Computed values

Task: estimate the r2SCAN+rVV10 result for SnPtTe (space group Pca2$_1$).
Answer: mean atomic volume 23 Å³/atom

Task: estimate the r2SCAN+rVV10 result for Mo$_{13}$PdS$_{26}$ (space group R3).
Answer: mean atomic volume 19 Å³/atom